With PET-OMAD-S+D3(BJ) (machine-learned potential), we obtain for GaIn3SSe3 (space group P3m1) a c44 of 11.03 GPa.
With PET-OMat-S (machine-learned potential), we obtain for HfN4Nb2Ta (space group P-6m2) (ordering with P-6m2 symmetry, 20% of pairs unlike) a c44 of 150.2 GPa, a frequency of the highest optical mode at Γ in the computed cell of 654.4 cm^-1 and an E_rel (reference: P-6m2 ordering, 40% unlike pairs) of -4.329 meV atom⁻¹.